Relaxed structures from a DFT study of these cases:
- a layer of atomic O on the Si-terminated NbSi2(10-12) surface; 9.8 O atoms/nm²
- subsurface interstitial O under the Si-terminated NbSi2(10-12) surface
- inward diffusion of O at the Si-terminated NbSi2(10-12) surface
- outward diffusion of O at the Si-terminated NbSi2(10-12) surface
- the transition state for diffusion of O into the Si-terminated NbSi2(10-12) surface

They can include metastable forms, forms that only their symmetry keeps from distorting, and reference structures, such as a clean host or a free molecule. Many lattices were held, and may come from another functional. Learned potentials proposed many of the starting structures, and made any amorphous part.

A slab (24 Nb, 10 O and 52 Si atoms), relaxed in rev-vdW-DF2 with the first 24 atoms held:
86
Lattice="9.6135 0 0 0 10.6258 0 0 0 23.9" pbc="T T F"
Si 1.15 6.619 5.537
Si 5.957 6.619 5.537
Si 3.553 10.208 5.5
Si 8.36 10.208 5.5
Si 2.403 2.51 5.987
Si 7.21 2.51 5.987
Si 3.657 5.579 6.362
Si 8.464 5.579 6.362
Nb 1.202 9.098 6.381
Nb 6.008 9.098 6.381
Nb 0 1.47 6.812
Nb 4.807 1.47 6.812
Nb 1.202 4.468 7.243
Nb 6.008 4.468 7.243
Si 3.657 7.987 7.262
Si 8.464 7.987 7.262
Si 2.403 0.43 7.637
Si 7.21 0.43 7.637
Si 3.553 3.358 8.124
Si 8.36 3.358 8.124
Si 1.15 6.947 8.087
Si 5.957 6.947 8.087
Si 0 9.874 8.573
Si 4.807 9.874 8.573
Si 1.253 2.304 8.922
Si 6.06 2.304 8.922
Nb 3.588 5.842 8.984
Nb 8.395 5.842 8.984
Nb 2.398 8.817 9.415
Nb 7.205 8.817 9.415
Nb 3.608 1.196 9.829
Nb 8.415 1.196 9.829
Si 1.248 4.728 9.825
Si 6.054 4.728 9.825
Si 0.008 7.802 10.254
Si 4.814 7.802 10.254
Si 1.149 0.077 10.701
Si 5.955 0.077 10.701
Si 3.553 3.687 10.651
Si 8.36 3.687 10.651
Si 2.379 6.653 11.172
Si 7.186 6.653 11.172
Nb 1.217 2.575 11.536
Nb 6.024 2.575 11.536
Si 3.655 9.681 11.556
Si 8.461 9.681 11.556
Nb 4.773 5.585 11.976
Nb 9.58 5.585 11.976
Si 3.67 1.471 12.412
Si 8.477 1.471 12.412
Nb 1.167 8.563 12.511
Nb 5.974 8.563 12.511
Si 2.377 4.538 12.775
Si 7.184 4.538 12.775
Si 1.133 0.451 13.219
Si 5.94 0.451 13.219
Si 3.544 7.474 13.364
Si 8.35 7.474 13.364
Si 0.056 3.377 13.71
Si 4.863 3.378 13.71
Nb 3.599 10.035 14.11
Nb 8.405 10.035 14.11
Si 1.194 6.356 14.154
Si 6.001 6.356 14.154
Nb 2.439 2.319 14.541
Nb 7.246 2.32 14.541
Nb 3.574 5.247 14.991
Nb 8.381 5.247 14.991
Si 0.974 8.963 15.274
Si 5.78 8.963 15.274
Si 0.537 0.833 15.611
Si 5.344 0.833 15.611
O 3.67 1.014 15.627
O 8.477 1.014 15.627
Si 1.125 4.441 15.723
Si 5.932 4.442 15.723
O 2.57 8.99 15.895
O 7.377 8.99 15.895
Si 3.517 7.554 16.073
Si 8.324 7.554 16.074
O 2.514 3.714 16.192
O 7.321 3.714 16.192
O 0.175 8.18 16.541
O 4.982 8.18 16.541
O 4.767 4.779 16.746
O 9.574 4.779 16.746

A slab (24 Nb, 10 O and 52 Si atoms), relaxed in rev-vdW-DF2 with the first 24 atoms held:
86
Lattice="9.6135 0 0 0 10.6258 0 0 0 23.9" pbc="T T F"
Si 1.15 6.619 5.537
Si 5.957 6.619 5.537
Si 3.553 10.208 5.5
Si 8.36 10.208 5.5
Si 2.403 2.51 5.987
Si 7.21 2.51 5.987
Si 3.657 5.579 6.362
Si 8.464 5.579 6.362
Nb 1.202 9.098 6.381
Nb 6.008 9.098 6.381
Nb 0 1.47 6.812
Nb 4.807 1.47 6.812
Nb 1.202 4.468 7.243
Nb 6.008 4.468 7.243
Si 3.657 7.987 7.262
Si 8.464 7.987 7.262
Si 2.403 0.43 7.637
Si 7.21 0.43 7.637
Si 3.553 3.358 8.124
Si 8.36 3.358 8.124
Si 1.15 6.947 8.087
Si 5.957 6.947 8.087
Si 0 9.874 8.573
Si 4.807 9.874 8.573
Si 1.256 2.306 8.916
Si 6.059 2.302 8.913
Nb 3.592 5.845 8.979
Nb 8.396 5.842 8.981
Nb 2.402 8.819 9.43
Nb 7.205 8.816 9.423
Nb 3.608 1.189 9.833
Nb 8.409 1.193 9.832
Si 1.248 4.731 9.817
Si 6.051 4.721 9.821
Si 0.007 7.8 10.241
Si 4.819 7.807 10.269
Si 3.55 3.685 10.64
Si 8.363 3.682 10.643
Si 1.149 0.091 10.695
Si 5.952 0.065 10.719
Si 2.386 6.656 11.166
Si 7.168 6.652 11.156
Nb 1.209 2.582 11.529
Nb 6.019 2.564 11.52
Si 3.65 9.672 11.604
Si 8.465 9.676 11.563
Nb 4.772 5.578 11.972
Nb 9.576 5.59 11.951
Si 3.659 1.467 12.412
Si 8.46 1.467 12.415
Nb 1.206 8.59 12.479
Nb 5.971 8.558 12.581
Si 2.36 4.557 12.734
Si 7.205 4.522 12.755
Si 1.115 0.456 13.216
Si 5.932 0.462 13.22
Si 8.359 7.471 13.304
Si 3.542 7.467 13.406
Si 4.843 3.386 13.64
Si 0.017 3.383 13.713
Si 6.046 6.276 14.138
Si 1.182 6.38 14.126
Nb 8.387 9.995 14.13
Nb 3.591 10.054 14.196
Nb 7.227 2.349 14.525
Nb 2.378 2.384 14.478
Nb 3.549 5.18 14.964
Nb 8.413 5.257 15.02
Si 1.036 9.015 15.145
Si 5.913 8.635 15.392
Si 0.528 0.84 15.599
O 8.45 0.959 15.615
Si 5.268 1.116 15.645
O 3.59 1.173 15.608
Si 5.93 4.386 15.701
Si 1.134 4.516 15.721
Si 8.759 7.707 15.788
O 5.18 10.075 15.863
O 2.536 8.878 16.026
O 7.475 8.873 15.973
Si 3.459 7.427 16.118
O 2.463 3.684 16.175
O 7.37 3.791 16.209
O 5.028 7.769 16.537
O 4.729 4.654 16.701
O 9.587 4.848 16.76

A slab (24 Nb, 10 O and 52 Si atoms), relaxed in rev-vdW-DF2 with the first 24 atoms held:
86
Lattice="9.6135 0 0 0 10.6258 0 0 0 23.9" pbc="T T F"
Si 1.15 6.619 5.537
Si 5.957 6.619 5.537
Si 3.553 10.208 5.5
Si 8.36 10.208 5.5
Si 2.403 2.51 5.987
Si 7.21 2.51 5.987
Si 3.657 5.579 6.362
Si 8.464 5.579 6.362
Nb 1.202 9.098 6.381
Nb 6.008 9.098 6.381
Nb 0 1.47 6.812
Nb 4.807 1.47 6.812
Nb 1.202 4.468 7.243
Nb 6.008 4.468 7.243
Si 3.657 7.987 7.262
Si 8.464 7.987 7.262
Si 2.403 0.43 7.637
Si 7.21 0.43 7.637
Si 3.553 3.358 8.124
Si 8.36 3.358 8.124
Si 1.15 6.947 8.087
Si 5.957 6.947 8.087
Si 0 9.874 8.573
Si 4.807 9.874 8.573
Si 1.255 2.307 8.921
Si 6.061 2.309 8.918
Nb 3.587 5.842 8.985
Nb 8.395 5.844 8.984
Nb 2.397 8.817 9.415
Nb 7.207 8.813 9.414
Nb 3.61 1.2 9.824
Nb 8.417 1.196 9.822
Si 1.247 4.728 9.829
Si 6.051 4.732 9.831
Si 4.81 7.795 10.244
Si 0.011 7.801 10.258
Si 1.15 0.079 10.7
Si 5.956 0.08 10.692
Si 3.55 3.695 10.658
Si 8.362 3.69 10.653
Si 2.378 6.641 11.18
Si 7.187 6.646 11.176
Nb 1.219 2.575 11.534
Nb 6.026 2.575 11.527
Si 3.658 9.675 11.545
Si 8.457 9.678 11.56
Nb 4.781 5.591 11.997
Nb 9.583 5.585 11.985
Si 3.662 1.479 12.403
Si 8.483 1.462 12.395
Nb 1.175 8.564 12.523
Nb 5.978 8.577 12.469
Si 2.389 4.54 12.81
Si 7.184 4.535 12.774
Si 5.937 0.448 13.21
Si 1.127 0.453 13.214
Si 3.528 7.463 13.392
Si 8.345 7.477 13.365
Si 0.055 3.389 13.709
Si 4.849 3.373 13.688
Nb 8.389 10.033 14.113
Nb 3.604 10.056 14.092
Si 5.968 6.348 14.247
Si 1.181 6.355 14.158
Nb 2.426 2.334 14.539
Nb 7.263 2.291 14.517
Nb 8.361 5.255 15
Nb 3.585 5.217 15.098
Si 5.72 8.814 15.132
Si 0.98 8.98 15.308
Si 0.534 0.831 15.6
Si 5.353 0.814 15.618
O 3.687 1.041 15.59
O 8.471 0.995 15.621
Si 5.96 4.284 15.696
Si 1.101 4.479 15.75
Si 3.75 7.822 15.916
O 7.254 8.948 15.921
O 2.58 9.077 15.918
Si 8.287 7.566 16.07
O 2.452 3.689 16.217
O 7.395 3.655 16.177
O 0.121 8.229 16.547
O 4.779 4.471 16.726
O 3.206 6.535 16.707
O 9.55 4.84 16.764

A slab (24 Nb, 10 O and 52 Si atoms), relaxed in rev-vdW-DF2 with the first 24 atoms held:
86
Lattice="9.6135 0 0 0 10.6258 0 0 0 23.9" pbc="T T F"
Si 1.15 6.619 5.537
Si 5.957 6.619 5.537
Si 3.553 10.208 5.5
Si 8.36 10.208 5.5
Si 2.403 2.51 5.987
Si 7.21 2.51 5.987
Si 3.657 5.579 6.362
Si 8.464 5.579 6.362
Nb 1.202 9.098 6.381
Nb 6.008 9.098 6.381
Nb 0 1.47 6.812
Nb 4.807 1.47 6.812
Nb 1.202 4.468 7.243
Nb 6.008 4.468 7.243
Si 3.657 7.987 7.262
Si 8.464 7.987 7.262
Si 2.403 0.43 7.637
Si 7.21 0.43 7.637
Si 3.553 3.358 8.124
Si 8.36 3.358 8.124
Si 1.15 6.947 8.087
Si 5.957 6.947 8.087
Si 0 9.874 8.573
Si 4.807 9.874 8.573
Si 1.256 2.307 8.919
Si 6.063 2.306 8.914
Nb 3.588 5.844 8.982
Nb 8.397 5.843 8.984
Nb 2.399 8.819 9.416
Nb 7.206 8.816 9.419
Nb 3.61 1.195 9.833
Nb 8.418 1.197 9.83
Si 1.247 4.729 9.823
Si 6.056 4.733 9.823
Si 0.006 7.805 10.258
Si 4.809 7.807 10.256
Si 3.555 3.69 10.649
Si 8.353 3.687 10.645
Si 1.144 0.076 10.709
Si 5.951 0.07 10.713
Si 7.183 6.65 11.172
Si 2.381 6.653 11.164
Nb 1.206 2.584 11.529
Nb 6.021 2.574 11.517
Si 3.655 9.682 11.566
Si 8.458 9.676 11.562
Nb 4.772 5.593 11.982
Nb 9.574 5.582 11.964
Si 3.636 1.49 12.429
Si 8.465 1.479 12.408
Nb 5.973 8.549 12.524
Nb 1.182 8.562 12.524
Si 2.389 4.54 12.761
Si 7.203 4.537 12.78
Si 5.911 0.441 13.228
Si 1.123 0.47 13.223
Si 3.543 7.475 13.407
Si 8.361 7.467 13.386
Si 4.888 3.319 13.67
Si 9.587 3.376 13.681
Si 1.253 6.32 14.057
Nb 8.373 10.031 14.112
Nb 3.575 10.055 14.122
Si 6.069 6.309 14.174
Nb 7.221 2.284 14.517
Nb 2.373 2.413 14.573
Nb 3.731 5.121 14.943
Nb 8.464 5.291 15.028
Si 5.658 8.911 15.287
Si 0.889 9.01 15.286
Si 0.511 0.869 15.6
Si 5.296 0.897 15.617
O 8.451 1.035 15.625
O 3.623 1.096 15.615
Si 6.181 4.307 15.762
O 2.484 9.004 15.919
O 7.241 9.04 15.927
O 2.266 3.935 16.037
Si 3.401 7.585 15.958
Si 8.226 7.636 16.005
Si 1.368 5.325 16.239
O 0.077 8.219 16.543
O 4.799 4.503 16.605
O 4.857 8.073 16.555
O 2.547 6.419 16.836
O 9.534 5.067 16.867

A slab (24 Nb, 10 O and 52 Si atoms), relaxed in rev-vdW-DF2 with the first 24 atoms held:
86
Lattice="9.6135 0 0 0 10.6258 0 0 0 23.9" pbc="T T F"
Si 1.15 6.619 5.537
Si 5.957 6.619 5.537
Si 3.553 10.208 5.5
Si 8.36 10.208 5.5
Si 2.403 2.51 5.987
Si 7.21 2.51 5.987
Si 3.657 5.579 6.362
Si 8.464 5.579 6.362
Nb 1.202 9.098 6.381
Nb 6.008 9.098 6.381
Nb 0 1.47 6.812
Nb 4.807 1.47 6.812
Nb 1.202 4.468 7.243
Nb 6.008 4.468 7.243
Si 3.657 7.987 7.262
Si 8.464 7.987 7.262
Si 2.403 0.43 7.637
Si 7.21 0.43 7.637
Si 3.553 3.358 8.124
Si 8.36 3.358 8.124
Si 1.15 6.947 8.087
Si 5.957 6.947 8.087
Si 0 9.874 8.573
Si 4.807 9.874 8.573
Si 1.252 2.306 8.932
Si 6.061 2.307 8.919
Nb 3.586 5.845 8.988
Nb 8.401 5.84 8.984
Nb 2.394 8.825 9.414
Nb 7.201 8.817 9.404
Nb 3.613 1.197 9.818
Nb 8.418 1.201 9.834
Si 1.25 4.725 9.826
Si 6.054 4.735 9.827
Si 0.001 7.807 10.249
Si 4.812 7.802 10.252
Si 1.161 0.093 10.724
Si 5.958 0.077 10.705
Si 3.546 3.694 10.661
Si 8.347 3.69 10.654
Si 2.373 6.654 11.175
Si 7.186 6.651 11.168
Nb 6.018 2.582 11.531
Si 8.444 9.667 11.53
Nb 1.213 2.595 11.567
Si 3.661 9.679 11.553
Nb 4.777 5.6 11.963
Nb 9.578 5.575 11.956
Si 3.671 1.471 12.387
Si 8.476 1.455 12.416
Nb 5.975 8.547 12.511
Nb 1.174 8.568 12.484
Si 2.373 4.571 12.802
Si 7.189 4.551 12.801
Si 5.93 0.435 13.212
Si 1.142 0.421 13.26
Si 3.525 7.447 13.39
Si 8.4 7.454 13.366
Si 4.864 3.381 13.686
Si 0.005 3.407 13.751
Nb 3.593 10.034 14.109
Nb 8.404 9.962 14.057
Si 1.209 6.327 14.152
Si 6.015 6.33 14.199
Nb 2.453 2.33 14.468
Nb 7.213 2.279 14.502
Nb 3.589 5.167 15.018
Nb 8.435 5.316 15.015
Si 5.758 8.924 15.259
O 8.503 0.954 15.492
Si 5.318 0.859 15.59
O 3.635 1.043 15.599
Si 0.896 9.331 15.735
Si 6.124 4.293 15.763
Si 0.511 1.066 15.915
O 2.542 8.996 15.907
O 7.349 9.015 15.883
Si 8.391 7.646 16.037
O 2.33 3.815 16.105
Si 3.478 7.524 16.076
Si 0.726 3.642 16.333
O 4.944 8.181 16.532
O 4.791 4.536 16.654
O 9.428 4.866 16.802
O 0.105 8.319 16.807
O 0.419 2.233 17.138

A slab (24 Nb, 10 O and 52 Si atoms), relaxed in rev-vdW-DF2 with the first 24 atoms held:
86
Lattice="9.6135 0 0 0 10.6258 0 0 0 23.9" pbc="T T F"
Si 1.15 6.619 5.537
Si 5.957 6.619 5.537
Si 3.553 10.208 5.5
Si 8.36 10.208 5.5
Si 2.403 2.51 5.987
Si 7.21 2.51 5.987
Si 3.657 5.579 6.362
Si 8.464 5.579 6.362
Nb 1.202 9.098 6.381
Nb 6.008 9.098 6.381
Nb 0 1.47 6.812
Nb 4.807 1.47 6.812
Nb 1.202 4.468 7.243
Nb 6.008 4.468 7.243
Si 3.657 7.987 7.262
Si 8.464 7.987 7.262
Si 2.403 0.43 7.637
Si 7.21 0.43 7.637
Si 3.553 3.358 8.124
Si 8.36 3.358 8.124
Si 1.15 6.947 8.087
Si 5.957 6.947 8.087
Si 0 9.874 8.573
Si 4.807 9.874 8.573
Si 1.252 2.304 8.92
Si 6.058 2.301 8.91
Nb 3.588 5.845 8.99
Nb 8.398 5.846 8.981
Nb 2.405 8.816 9.426
Nb 7.205 8.821 9.42
Nb 3.602 1.186 9.837
Nb 8.414 1.19 9.828
Si 1.245 4.731 9.822
Si 6.06 4.731 9.813
Si 0.015 7.804 10.261
Si 4.82 7.811 10.265
Si 3.541 3.681 10.639
Si 8.364 3.685 10.634
Si 1.144 0.067 10.713
Si 5.951 0.07 10.715
Si 2.374 6.66 11.182
Si 7.179 6.673 11.167
Nb 1.216 2.571 11.532
Nb 6.017 2.576 11.509
Si 3.644 9.676 11.609
Si 8.461 9.672 11.566
Nb 4.768 5.586 11.936
Nb 9.571 5.582 11.973
Si 3.655 1.48 12.416
Si 8.469 1.451 12.398
Nb 1.173 8.551 12.56
Nb 5.965 8.571 12.583
Si 7.182 4.551 12.727
Si 2.368 4.546 12.765
Si 1.124 0.448 13.232
Si 5.924 0.472 13.208
Si 3.566 7.452 13.405
Si 8.365 7.469 13.36
Si 4.843 3.38 13.626
Si 9.592 3.359 13.689
Si 5.997 6.262 14.129
Nb 8.404 10.013 14.118
Si 1.207 6.281 14.182
Nb 3.623 10.07 14.194
Nb 7.21 2.339 14.473
Nb 2.377 2.375 14.503
Nb 8.353 5.274 14.924
Nb 3.599 5.145 14.998
Si 5.931 8.699 15.341
Si 1.057 9.006 15.305
Si 0.488 0.863 15.604
O 8.412 0.988 15.623
O 3.619 1.208 15.627
Si 5.291 1.173 15.618
Si 0.952 4.321 15.742
Si 6.124 4.331 15.781
O 5.241 10.137 15.869
O 7.492 8.86 15.969
O 2.663 8.96 15.953
Si 3.525 7.452 16.082
Si 8.476 7.475 16.11
O 2.415 3.766 16.202
O 5.089 7.808 16.498
O 0.303 8.151 16.558
O 9.335 4.469 16.74
O 4.785 4.573 16.651

A slab (24 Nb, 10 O and 52 Si atoms), relaxed in rev-vdW-DF2 with the first 24 atoms held:
86
Lattice="9.6135 0 0 0 10.6258 0 0 0 23.9" pbc="T T F"
Si 1.15 6.619 5.537
Si 5.957 6.619 5.537
Si 3.553 10.208 5.5
Si 8.36 10.208 5.5
Si 2.403 2.51 5.987
Si 7.21 2.51 5.987
Si 3.657 5.579 6.362
Si 8.464 5.579 6.362
Nb 1.202 9.098 6.381
Nb 6.008 9.098 6.381
Nb 0 1.47 6.812
Nb 4.807 1.47 6.812
Nb 1.202 4.468 7.243
Nb 6.008 4.468 7.243
Si 3.657 7.987 7.262
Si 8.464 7.987 7.262
Si 2.403 0.43 7.637
Si 7.21 0.43 7.637
Si 3.553 3.358 8.124
Si 8.36 3.358 8.124
Si 1.15 6.947 8.087
Si 5.957 6.947 8.087
Si 0 9.874 8.573
Si 4.807 9.874 8.573
Si 1.255 2.309 8.918
Si 6.062 2.299 8.916
Nb 3.59 5.841 8.979
Nb 8.398 5.844 8.982
Nb 2.396 8.827 9.414
Nb 7.2 8.817 9.422
Nb 3.605 1.193 9.838
Nb 8.418 1.196 9.825
Si 1.249 4.734 9.823
Si 6.063 4.723 9.826
Si 4.795 7.816 10.244
Si 0.009 7.806 10.261
Si 3.556 3.688 10.643
Si 8.358 3.686 10.648
Si 1.146 0.077 10.715
Si 5.949 0.071 10.742
Si 7.176 6.643 11.156
Si 2.388 6.664 11.167
Nb 1.22 2.581 11.523
Nb 6.028 2.571 11.523
Si 3.644 9.68 11.593
Si 8.462 9.675 11.559
Nb 4.766 5.588 11.966
Nb 9.572 5.586 11.966
Si 3.668 1.476 12.443
Si 8.467 1.47 12.401
Nb 5.989 8.55 12.447
Nb 1.183 8.563 12.525
Si 2.375 4.563 12.743
Si 7.201 4.54 12.764
Si 1.129 0.458 13.235
Si 5.917 0.39 13.336
Si 3.6 7.519 13.435
Si 8.334 7.463 13.373
Si 9.602 3.346 13.688
Si 4.862 3.362 13.651
Si 1.222 6.342 14.065
Nb 8.365 10.017 14.113
Si 6.056 6.289 14.161
Nb 3.616 10.052 14.18
Nb 2.374 2.406 14.532
Nb 7.219 2.367 14.467
Nb 3.667 5.19 14.87
Nb 8.414 5.222 15.036
Si 0.866 8.959 15.293
Si 0.458 0.879 15.588
O 8.388 1.031 15.597
O 3.654 1.209 15.656
Si 5.977 4.284 15.76
Si 5.306 1.321 15.853
Si 8.157 7.599 15.922
O 2.449 8.977 15.948
O 7.147 8.958 15.875
O 2.351 3.954 16.014
Si 3.472 7.621 16.009
Si 5.497 9.344 16.019
Si 1.386 5.323 16.21
O 0.002 8.178 16.52
O 9.555 5.013 16.828
O 2.626 6.365 16.801
O 5.65 0.111 16.944
O 4.775 8.105 16.907

A slab (24 Nb, 10 O and 52 Si atoms), relaxed in rev-vdW-DF2 with the first 24 atoms held:
86
Lattice="9.6135 0 0 0 10.6258 0 0 0 23.9" pbc="T T F"
Si 1.15 6.619 5.537
Si 5.957 6.619 5.537
Si 3.553 10.208 5.5
Si 8.36 10.208 5.5
Si 2.403 2.51 5.987
Si 7.21 2.51 5.987
Si 3.657 5.579 6.362
Si 8.464 5.579 6.362
Nb 1.202 9.098 6.381
Nb 6.008 9.098 6.381
Nb 0 1.47 6.812
Nb 4.807 1.47 6.812
Nb 1.202 4.468 7.243
Nb 6.008 4.468 7.243
Si 3.657 7.987 7.262
Si 8.464 7.987 7.262
Si 2.403 0.43 7.637
Si 7.21 0.43 7.637
Si 3.553 3.358 8.124
Si 8.36 3.358 8.124
Si 1.15 6.947 8.087
Si 5.957 6.947 8.087
Si 0 9.874 8.573
Si 4.807 9.874 8.573
Si 1.255 2.299 8.922
Si 6.063 2.306 8.916
Nb 3.595 5.843 8.974
Nb 8.398 5.838 8.983
Nb 2.392 8.825 9.423
Nb 7.204 8.821 9.423
Nb 3.613 1.194 9.826
Nb 8.409 1.193 9.84
Si 1.257 4.716 9.817
Si 6.056 4.738 9.828
Si 9.606 7.807 10.237
Si 4.812 7.807 10.263
Si 3.57 3.685 10.649
Si 8.347 3.681 10.643
Si 1.138 0.086 10.733
Si 5.958 0.071 10.723
Si 2.384 6.642 11.136
Si 7.184 6.659 11.174
Nb 1.213 2.583 11.531
Nb 6.019 2.572 11.519
Si 3.665 9.684 11.561
Si 8.456 9.672 11.601
Nb 9.568 5.576 11.927
Nb 4.775 5.596 11.99
Si 3.633 1.486 12.417
Si 8.483 1.459 12.437
Nb 1.208 8.558 12.414
Nb 5.975 8.549 12.542
Si 2.379 4.568 12.728
Si 7.194 4.54 12.771
Si 5.926 0.436 13.244
Si 1.116 0.397 13.325
Si 3.495 7.479 13.417
Si 8.45 7.487 13.405
Si 9.575 3.408 13.639
Si 4.884 3.295 13.712
Si 1.21 6.35 14.026
Nb 3.551 10.052 14.115
Si 6.082 6.324 14.179
Nb 8.443 10.007 14.204
Nb 7.206 2.324 14.51
Nb 2.368 2.465 14.517
Nb 3.674 5.143 14.857
Nb 8.427 5.267 15.028
Si 5.654 8.91 15.294
Si 5.249 0.903 15.597
O 3.562 1.077 15.584
O 8.449 1.155 15.67
Si 6.003 4.379 15.733
Si 0.491 1.244 15.814
Si 3.347 7.622 15.899
O 2.334 8.944 15.891
O 2.351 3.973 16.024
Si 8.28 7.657 15.992
O 7.223 9.021 15.972
Si 0.691 9.347 16.072
Si 1.383 5.339 16.192
O 4.792 8.098 16.536
O 9.557 5.02 16.817
O 2.609 6.385 16.789
O 0.868 0.115 16.98
O 9.572 8.138 16.956

A slab (24 Nb, 10 O and 52 Si atoms), relaxed in rev-vdW-DF2 with the first 24 atoms held:
86
Lattice="9.6135 0 0 0 10.6258 0 0 0 23.9" pbc="T T F"
Si 1.15 6.619 5.537
Si 5.957 6.619 5.537
Si 3.553 10.208 5.5
Si 8.36 10.208 5.5
Si 2.403 2.51 5.987
Si 7.21 2.51 5.987
Si 3.657 5.579 6.362
Si 8.464 5.579 6.362
Nb 1.202 9.098 6.381
Nb 6.008 9.098 6.381
Nb 0 1.47 6.812
Nb 4.807 1.47 6.812
Nb 1.202 4.468 7.243
Nb 6.008 4.468 7.243
Si 3.657 7.987 7.262
Si 8.464 7.987 7.262
Si 2.403 0.43 7.637
Si 7.21 0.43 7.637
Si 3.553 3.358 8.124
Si 8.36 3.358 8.124
Si 1.15 6.947 8.087
Si 5.957 6.947 8.087
Si 0 9.874 8.573
Si 4.807 9.874 8.573
Si 1.255 2.304 8.916
Si 6.063 2.303 8.908
Nb 3.591 5.847 8.98
Nb 8.397 5.844 8.983
Nb 2.403 8.822 9.426
Nb 7.205 8.815 9.426
Nb 3.607 1.188 9.835
Nb 8.413 1.191 9.832
Si 1.251 4.729 9.816
Si 6.059 4.735 9.822
Si 0.01 7.805 10.264
Si 4.813 7.815 10.271
Si 3.562 3.688 10.634
Si 8.359 3.682 10.632
Si 1.138 0.07 10.715
Si 5.947 0.063 10.724
Si 2.378 6.665 11.158
Si 7.178 6.663 11.176
Nb 1.214 2.577 11.52
Nb 6.017 2.569 11.505
Si 3.648 9.686 11.607
Si 8.452 9.67 11.574
Nb 9.572 5.576 11.948
Nb 4.771 5.595 11.976
Si 3.64 1.5 12.426
Si 8.463 1.471 12.412
Nb 1.178 8.563 12.555
Nb 5.966 8.555 12.596
Si 7.218 4.518 12.747
Si 2.372 4.564 12.715
Si 1.12 0.465 13.234
Si 5.914 0.469 13.217
Si 8.383 7.439 13.392
Si 3.525 7.493 13.431
Si 4.876 3.332 13.653
Si 9.586 3.35 13.678
Si 1.207 6.304 14.061
Nb 8.377 10.01 14.128
Si 6.075 6.231 14.153
Nb 3.589 10.102 14.188
Nb 7.206 2.352 14.492
Nb 2.341 2.451 14.506
Nb 3.66 5.131 14.844
Nb 8.424 5.21 15.036
Si 0.961 9.047 15.305
Si 5.828 8.681 15.351
Si 0.476 0.897 15.6
O 8.4 1.001 15.616
Si 5.256 1.179 15.627
O 3.577 1.256 15.628
Si 5.987 4.346 15.776
Si 3.421 7.549 15.945
O 5.146 10.131 15.872
O 2.36 3.932 16.028
Si 8.375 7.511 16.049
O 7.377 8.878 15.999
O 2.555 8.996 15.981
Si 1.394 5.292 16.218
O 4.941 7.787 16.513
O 0.207 8.158 16.539
O 9.576 4.969 16.849
O 2.613 6.349 16.817

A slab (24 Nb, 10 O and 52 Si atoms), relaxed in rev-vdW-DF2 with the first 24 atoms held:
86
Lattice="9.6135 0 0 0 10.6258 0 0 0 23.9" pbc="T T F"
Si 1.15 6.619 5.537
Si 5.957 6.619 5.537
Si 3.553 10.208 5.5
Si 8.36 10.208 5.5
Si 2.403 2.51 5.987
Si 7.21 2.51 5.987
Si 3.657 5.579 6.362
Si 8.464 5.579 6.362
Nb 1.202 9.098 6.381
Nb 6.008 9.098 6.381
Nb 0 1.47 6.812
Nb 4.807 1.47 6.812
Nb 1.202 4.468 7.243
Nb 6.008 4.468 7.243
Si 3.657 7.987 7.262
Si 8.464 7.987 7.262
Si 2.403 0.43 7.637
Si 7.21 0.43 7.637
Si 3.553 3.358 8.124
Si 8.36 3.358 8.124
Si 1.15 6.947 8.087
Si 5.957 6.947 8.087
Si 0 9.874 8.573
Si 4.807 9.874 8.573
Si 1.255 2.299 8.919
Si 6.06 2.304 8.915
Nb 3.597 5.845 8.979
Nb 8.396 5.84 8.984
Nb 2.391 8.822 9.42
Nb 7.201 8.824 9.427
Nb 3.61 1.194 9.822
Nb 8.411 1.191 9.837
Si 1.257 4.713 9.817
Si 6.058 4.737 9.829
Si 9.601 7.809 10.241
Si 4.815 7.816 10.279
Si 3.565 3.685 10.648
Si 8.352 3.681 10.635
Si 1.136 0.084 10.736
Si 5.954 0.066 10.743
Si 2.38 6.645 11.139
Si 7.179 6.674 11.19
Nb 1.215 2.579 11.52
Nb 6.018 2.563 11.518
Si 3.655 9.685 11.551
Si 8.455 9.672 11.607
Nb 9.565 5.574 11.928
Nb 4.778 5.602 11.98
Si 3.63 1.478 12.433
Si 8.491 1.452 12.424
Nb 1.201 8.558 12.419
Nb 5.954 8.564 12.612
Si 2.381 4.557 12.742
Si 7.205 4.539 12.752
Si 5.937 0.451 13.256
Si 1.158 0.398 13.357
Si 3.493 7.465 13.424
Si 8.446 7.481 13.415
Si 4.861 3.349 13.647
Si 9.589 3.39 13.63
Si 1.202 6.335 14.023
Nb 3.52 10.005 14.081
Si 6.082 6.27 14.189
Nb 8.452 10.007 14.211
Nb 7.222 2.341 14.481
Nb 2.394 2.478 14.538
Nb 3.673 5.149 14.866
Nb 8.429 5.237 15.016
Si 4.787 1.362 15.384
Si 5.68 8.868 15.398
O 8.451 1.157 15.636
Si 5.97 4.275 15.722
Si 0.517 1.237 15.819
Si 3.337 7.61 15.886
O 2.341 8.947 15.897
O 4.928 10.329 15.883
O 2.355 3.977 16.027
Si 8.301 7.61 16.007
O 7.252 8.969 16.024
Si 0.693 9.336 16.082
Si 1.368 5.33 16.194
O 4.821 7.92 16.526
O 9.547 4.991 16.819
O 2.586 6.382 16.779
O 9.605 8.096 16.947
O 0.831 0.096 17.003
